gas-phase reaction [BMe2I]2 → 2 BMe2I; ωB97M-V//PBE0-D3(BJ) (remark: not checked against measurements); dissociation enthalpy (T = 298 K) 3.3 kJ/mol; ΔG_rxn at 298 K and 1 bar -59 kJ/mol; ΔG_rxn at 500 K and 1 bar -100 kJ/mol; ΔG_rxn at 700 K and 1 bar -140 kJ/mol
complexation reaction [CeF₄(H₂O)₄] + F⁻ → [CeF₅(H₂O)₂]⁻ + 2 H₂O in water; PBE0-D3(BJ)/SMD//B3LYP-D4 with 12 explicit outer waters (remark: the same calculation in ωB97M-V/SMD missed its lab check; the method's mean absolute error on like measurements is 2.2 log units); common logarithm of the equilibrium binding constant at 25 °C 3.7
amorphous 3:1:1 indium-gallium-zinc oxide, O atom (bonded to 3 In and 1 Ga; 3.16 Å from the defect) at an O vacancy (charge 0; the missing O was bonded to 3 In and 1 Ga; nearest metals In at 1.7 Å, Ga at 1.7 Å, In at 2.6 Å, In at 2.8 Å and In at 3.5 Å); HSE06 on r²SCAN geometries (remark: such values missed their lab check; a learned potential made the glass); ¹⁷O C_Q -4.14 MHz
amorphous Al₂O₃ surface with an OH density of 7.2 nm⁻², reaction O-H* + GaCl3 → O-GaCl2* + HCl at a full inhibitor layer of (dimethylamino)trimethylsilane (bound by SiMe3(NMe2) + H* → SiC3H9* + C2H7N; 2.7 per nm²), less one molecule per cell,, 1.11 nm² supercell; optB88-vdW//r²SCAN+rVV10 (remark: not checked against measurements; one patch of a glass that a learned potential made; the slab has a lower form); overall reaction energy, separated reactants to separated products -1.21 eV
amorphous Si₃N₄ with 4.3 NH₂ and 4.3 NH per 100 Å² of surface, reaction N-H* + Ru(PhEt)(Et-chd) → N-Ru(Et-chd)(PhEt·H)* (Ru(PhEt)(Et-chd) = (1-ethyl-1,4-cyclohexadiene)(ethylbenzene)ruthenium), 1.16 nm² supercell, gas pressure 10 Pa; transition-state theory on HSE06-D3(BJ)//r²SCAN+rVV10 (remark: r2SCAN+rVV10 missed its lab check on sticking probabilities; a lower path may exist; crowded by its periodic images; its edge-sharing tetrahedra may be unusually reactive; one patch of a glass that a learned potential made; the adsorbed and transition states count from slightly different forms of the surface; the product can fall back, so it assumes a further step that takes 1 s; the reference surface relaxed to a lower form; the slab has a lower form; with estimated vibrations); log10(r_net / s⁻¹) per site at 150 °C, competing reactions neglected -16.9; log10(r_net / s⁻¹) per site at 250 °C, competing reactions neglected -16.7; log10(r_net / s⁻¹) per site at 350 °C, competing reactions neglected -16.5; log10(r_net / s⁻¹) per site at 450 °C, competing reactions neglected -16.4
the gas-phase ion-pair formation e⁻ + CF3CH2OH → CF2CH2OH⁺ + F⁻ + e⁻, parent molecule: 2,2,2-trifluoroethanol; B2GP-PLYP-D3(BJ)//ωB97X-D3(BJ) (remark: not checked against measurements); thermodynamic threshold energy at 0 K 9.85 eV
the reaction TiCpCl* → TiCl* + (Cp)* on Si-terminated TiSi(210) (axes b < c < a); r²SCAN+rVV10//rev-vdW-DF2 (remark: this method puts whole depositions too far uphill); ΔE_rxn (species adsorbed separately) 1.45 eV
amorphous In-Ga mixed oxide with a molar In-to-Ga ratio of 1:1, Ga atom (bonded to 5 O; 3.32 Å from the defect) at an O vacancy (charge 0; the missing O was bonded to 3 In and 1 Ga; nearest metals Ga at 1.8 Å, In at 1.8 Å, In at 2.2 Å, In at 2.5 Å and Ga at 3.3 Å); LAK on r²SCAN geometries (remark: such values missed their lab check; a learned potential made the glass); ⁷¹Ga quadrupolar coupling constant C_Q -19.3 MHz
rutile SnO₂, V_O center, charge +1, spin 1/2, about C2v symmetry, nucleus: Sn with 5 O at 2.01 to 2.06 Å, with the most spin, mean of 2 alike; DFT-HSE06 (remark: the isotropic part lacks core polarization); ¹¹⁹Sn isotropic hyperfine parameter -2672 MHz; ¹¹⁹Sn dipolar hyperfine coupling T (A∥ = a_iso + 2T) -70.6 MHz
W(110), with half a layer of O in threefold hollows (2×1), etch step *W + *OH + HCl(g) → *W-Cl + H2O(g) (HCl turning OH into H2O; once the site has reacted with 1 HCl), 1.13 nm² surface cell; rev-vdW-DF2//r²SCAN+rVV10 (remark: not checked against measurements; a lower path may exist); forward activation barrier starting from the adsorbed reactant 0.32 eV; relative energy of the transition state, with the separated reactants as zero -0.13 eV; transition-state energy relative to the adsorbed products 0.62 eV
4H-SiC(0001), with one OH on each top Si atom, reaction O-H* + RuO4 → O-RuO3(OH)*, 0.98 nm² cell; rev-vdW-DF2//r²SCAN+rVV10 (remark: not checked against measurements; on the hexagonally stacked one of this polytype's two terraces; the path was followed in a higher electronic state); reaction energy to the adsorbed products, relative to the separated reactants 0.88 eV
SiO2 on Si(001) under 1.5% biaxial tension, Si atom (bonded to 4 O at 1.62 to 1.64 Å; 5.4 Å from the defect's centre; 4.0 Å into the amorphous SiO2 from the interface) at interstitial H (charge +1; 4.7 Å into the amorphous SiO2 from the interface) in a stack; PBEsol ΔSCF on HSE06 geometries (remark: atoms' shifts narrowly missed their lab check; one small model of the interface; the frozen core made Si's shifts 12% too large in test molecules); Si 2p binding energy shift with respect to the same atom without the defect 0.48 eV; Si 2p core-level shift in the initial-state approximation, with respect to the same atom in the absence of the defect 0.49 eV; final-state relaxation contribution to the Si 2p BE shift vs. the same atom with no defect -0.01 eV
low-density amorphous structure of InGaZnO₄ at 5.24 grams per cubic centimetre, Zn atom (bonded to 4 O; 2.76 Å from the defect) at an O vacancy (charge 0; the missing O was bonded to 3 In and 1 Zn; nearest metals In at 1.5 Å, In at 2.0 Å, Zn at 2.8 Å, In at 2.8 Å and In at 3.3 Å); DFT-r2SCAN (remark: not checked against measurements; a learned potential made the glass; with the core hole its sign may differ); Zn 1s binding energy shift in the initial-state approximation, relative to the Zn mean in the pristine film 0.04 eV; Zn 1s binding energy shift in the initial-state approximation, relative to the same atom without the defect 0.19 eV
an O vacancy in amorphous Ga-Zn oxide (Ga:Zn = 2:1), 168-atom sample no. 5, Fermi level at the conduction band minimum, against ½O2; DFT-HSE06 (remark: a learned potential made the glass; not checked against measurements; corrected for the glass's own relaxation); min. E_f over sites (charge state 0) 2.87 eV
2H-WSe₂, Ga_W center; r²SCAN+rVV10 with HSE06 band edges (remark: a charge may not be stable; this method missed its lab check); triple acceptor level (2-/3-) above E_v 1.49 eV; triple acceptor level (2-/3-) below E_c 0.01 eV
corundum-type Ga₂O₃, Tiᵢ center; DFT-r2SCAN (remark: the spin is unsure; a lower state may be missing); N_unpaired (q = +3) 1; N_unpaired (q = +2) 0.0; μ_Ti in the PAW sphere at defect charge state q = +3 0.76 μ_B
gas-phase reaction Sc(OtBu)3 → Sc(OtBu)2 + OtBu; a collision-limit estimate on ωB97M-V//PBE0-D3(BJ) (remark: not checked against measurements); log10(k∞,max/s⁻¹) at 200 °C -34.4; log10(k∞,max/s⁻¹) at 300 °C -25.1; log10(k∞,max/s⁻¹) at 400 °C -18.6
oxidation of the Si–H bond in Si(OH)F₂-H by H₂O₂ in aqueous solution, extra explicit H2O: 3, etchant: 1 mol/L, reaction type: multistep oxidation; r²SCAN-D4/SMD//B3LYP-D4 (remark: this method missed its lab check); complexation free energy at 25 °C (reactant complex minus separated reactants) 14.4 kJ/mol; G_rel of the intermediate (adduct, 25 °C, separated reactants as reference) 27.7 kJ/mol; Gibbs free energy change from the separate reactants to transition state 2 (O–H bond formation, Si–H and O–O bond rupture, H transfer) at 25 °C 48.5 kJ/mol; Gibbs free energy change from the separated reactants to the product complex at 25 °C -442.9 kJ/mol
polar Pca2₁ HfO₂ containing Ca on 3.12% of cation sites together with compensating O-site vacancies on 1.56% of O sites, film orientation (111), biaxial strain -1%, one Hf₃₁CaO₆₃ SQS, switching path: uniform, via Pbcm, oxygen through the cation planes; HSE06 on r²SCAN+rVV10 geometries (remark: not checked against measurements); polarisation switching barrier 186.2 meV per formula unit
gaseous MoCl5(SMe2)⁻, triplet, anion of: pentachloro(dimethyl sulfide)molybdenum; ωB97X-D3(BJ); max. bond angle Cl-Mo-S 177 °
gas-phase TS for protolytic formation of In(HCOO)F₂ from InF₃ and HCOOH with release of HF, singlet reaction channel; ωB97X-D3(BJ); modulus of the imaginary frequency ω‡ 149 cm-1; q_Hirshfeld (first reactant fragment) 0.02 e
fluorite CoSi2(110) under a thin melt-quenched Al2O3 layer, layer of 50 atoms per nm², mean of 2 samples, 120 Å² surface cell; PBEsol + Boltzmann transport (remark: the same calculation in r2SCAN missed its lab check on pure metals; a learned potential made the layer; the bare face reconstructs in this cell); surface diffuseness 1 − p (0 = fully specular) 0.802; excess resistivity × film thickness per surface, thick-film limit, mean over current directions 13.60 μΩ cm nm; resistivity size-effect coefficient per surface, Δρ × t, thick-film limit, transport along [11̄0] 14.22 μΩ cm nm; resistivity size-effect coefficient per surface, Δρ × t, thick-film limit, transport along [001] 12.99 μΩ cm nm
the gas-phase oxidative addition CuCl + SiH2Cl2 → CuH(SiHCl2)Cl; ωB97X-D3(BJ); first reactant's Hirshfeld charge on copper 0.42 e; internuclear distance of the reacting Si–H bond in the second reactant 1.47 Å; Mayer bond order in reactant 2 of the Si–H bond involved in the reaction 0.94; Hirshfeld charge on Si in the second reactant 0.35 e
LiF surface with (100) orientation, reaction Li* + F* + SiBr4(g) → LiBr* + SiFBr3(g) at a top Li atom (originally bonded to 5 F), 1.18 nm² surface cell; ωB97M-V//r²SCAN+rVV10 (remark: not checked against measurements); ligand uptake energy (negative = exothermic) -0.26 eV
the gas-phase dissociative electron attachment e⁻ + ZnH2 → ZnH⁻ + H; PBE0-D3(BJ)//ωB97X-D3(BJ) (remark: not checked against measurements); thermodynamic threshold energy at 0 K 2.44 eV
the reaction SiHCl3* → SiHCl2* + Cl* on Cu(111); optB88-vdW//rev-vdW-DF2 (remark: the same calculation in rev-vdW-DF2 missed its lab check); forward activation barrier from the adsorbed reactant 0.76 eV; E_TS relative to the gas-phase reactant 0.27 eV
Si–Ge bond cleavage in Si(GeH₃)(OH)₂-GeH₃ (a cluster model of SiGe) by F⁻ in aqueous solution, 1 M etchant, 3 more waters treated explicitly, associative channel; r²SCAN-D4/SMD//B3LYP-D4 (remark: this method missed its lab check); Gibbs free energy change from the separated reactants to the product complex at 25 °C -73.5 kJ/mol
surface reaction WF₆* + H* → WF₅* + HF* on the Si-terminated (112) surface of tetragonal WSi₂; rev-vdW-DF2 (remark: this method missed its lab check; only an estimate, as no saddle converged; further bonds break past the saddle); E_TS − E_IS, with the reactants adsorbed separately as the initial state 1.48 eV
clean (100) surface of TiN, reaction [C4H9S]* + Mo(MeCp)(CO)2(NO) → [C4H9S]Mo(MeCp)(CO)(NO)* + CO (Mo(MeCp)(CO)2(NO) = dicarbonyl(methylcyclopentadienyl)(nitrosyl)molybdenum) at a full inhibitor layer of butanethiol (bound by BuSH → C4H9S* + ½ H2; 5.6 per nm²), less one molecule per cell,, 1.78 nm² supercell; optB88-vdW//r²SCAN+rVV10 (remark: not checked against measurements; other bonds change too; the reference layer relaxed to a lower form); reaction energy to the adsorbed products, relative to the separated reactants 0.58 eV; overall reaction energy, separated reactants to separated products 0.76 eV
MgO (Fm3̄m), sheared along [11̄0] on (111), cell otherwise free to relax; DFT-r2SCAN; deformation energy (1.4% strain in shear) 0.7 meV atom⁻¹; deformation energy (3.5% strain in shear) 4.4 meV atom⁻¹; deformation energy (7% strain in shear) 17.1 meV atom⁻¹; deformation energy (10.5% strain in shear) 37.5 meV atom⁻¹; deformation energy (14% strain in shear) 64.3 meV atom⁻¹
Pb2ZrTiO6 (R3m), N on O's site, on the 9b site with 1 Zr + 1 Ti + 1 Pb neighbours at a mean 2.19 Å, in the growth that favours it most, with chemical potentials relative to the elements of -1.03 eV for N and -2.49 eV for O; r²SCAN with HSE06 band edges (remark: an unsure finite-size correction; not checked against measurements); formation energy E_f of the defect with charge +5 for a Fermi level at the top of the valence band -2.40 eV
F on O's site in amorphous In-Ga-Zn oxide (In:Ga:Zn = 5:1:3), at an O site originally bonded to Ga at 1.79 Å, Zn at 1.88 Å, In at 2.10 Å, Fermi level at the conduction band minimum, against ½F2 and ½O2; HSE06 (relaxed in HSE06) (remark: a learned potential made the glass; not checked against measurements; one site in one model; includes a lasting rearrangement of the glass); defect formation energy E^f[X^q] for q = -1 0.90 eV